Computed values

o-hafnium dioxide (Pca2$_1$), nearest-neighbor Sr$_{\mathrm{Hf}}$–H$_{\mathrm{i}}$ pair, charge -3, C1 symmetry, local vibrational mode: the 3rd highest of 3 by r2SCAN → Δω$_{harm}$ (H→D at the defect) -295.5 cm-1, harmonic frequency ratio r = ω(H)/ω(D) for deuterium substitution of the defect's hydrogen 1.347
H–Si(100)(2×1) with one Si–H bond per dimer atom, gain peak (mostly the rock of CH3 bonded to N; the lower in wavenumber of 2 such) in the infrared difference spectrum (after less before, reacting groups only, field normal to the surface, 20 cm-1 line width) of the step Si-H* + HfCp(NMe2)3 → Si-Hf(C5H5)(NMe2)2* + HNMe2, cell area 1.2 nm² by r2SCAN+rVV10 (remark: not checked against measurements; the product may have lower forms) → IR intensity gained per cell (single-line equivalent at equal height) 2.1 km/mol
β-trisilicon tetranitride, nearest-neighbor Hf$_{\mathrm{Si}}$–P$_{\mathrm{Si}}$ pair, lowest-energy structure taken separately for each charge by DD-r2SCAN (remark: not checked against measurements) → V$_{rel}$ (q = -1, E$_F$ = VBM) 12.6 Å³, trace of the relaxation volume tensor for q = -1, E$_F$ at the CBM 10.4 Å³, strain derivative of the defect formation energy, dE_f/dε, for biaxial tension in the (001) plane, q = -1, E$_F$ at the VBM -379 meV/%, rate of change of the formation energy with uniaxial-stress tensile strain along [100], q = -1, Fermi energy at the valence band edge, lowest value over orientations -374 meV/%, upper limit over orientations of the formation energy vs. tensile strain slope, uniaxial stress along [100], charge -1, Fermi energy at the valence band edge 27 meV/%
Ni2Al3 (P-3m1), interstitial S, S takes a site of Ni and pushes that atom out, under 1 bar of S2, if no compound forms by RPBE on rescaled r2SCAN geometries (remark: not checked against measurements; the lowest interstitial has a host atom off its site, which may take a high barrier to reach; in the undisturbed crystal it would dissolve less, bind to vacancies more strongly and perhaps move faster) → log10 of the sulfur solubility (atoms per host atom) at 100 °C -15.7, log10 of the sulfur solubility (atoms per host atom) at 400 °C -10.7, log10 of the sulfur solubility (atoms per host atom) at 800 °C -8.3